Within r2SCAN, ordered Hf0.5Zr0.5O2 (P-421m) is found to have a formation energy from the elements of -3.72 eV/atom.
Within N12, LaLuScCu3 (I4/mmm) (remark: doubtful: it includes the strain energy of another functional's geometry) is found to have a formation energy from the elements of -0.14 eV/atom.
Within PBEsol, Ag4OBrI (I4mm) is found to have a formation energy from the elements of -0.16 eV/atom.
Within r2SCAN+SOC, TiTa2HfN2 (Pm) is found to have a formation energy from the elements of -1.23 eV/atom.
TlKRb2I4 (P2/m) was studied in LAK (remark: doubtful: it includes the strain energy of another functional's geometry), where its formation energy from the elements equals -1.63 eV/atom.
Li6YLuP4 (C2/m) was studied in HSE06, where its formation energy from the elements equals -1.13 eV/atom.
NbTa2N3 (P63/mmc) was studied in PET-MAD-S 1.6 (machine-learned potential), where its formation energy from the elements equals -1.11 eV/atom.
Within PET-MAD-S 1.6+D3(BJ) (machine-learned potential), LiTaRuSi (F-43m) is found to have a formation energy from the elements of -0.50 eV/atom.
AuCo3FeTi (R3m) was studied in PBEsol (remark: doubtful), where its formation energy from the elements equals -0.19 eV/atom.
Ag7Cu (Fm-3m) was studied in PBEsol, where its formation energy from the elements equals 0.05 eV/atom.
Ga2Pd4ZrSc (P-6m2) was studied in r2SCAN+SOC, where its formation energy from the elements equals -0.83 eV/atom.
Within r2SCAN, CuPtYLa (Amm2) is found to have a formation energy from the elements of -0.76 eV/atom.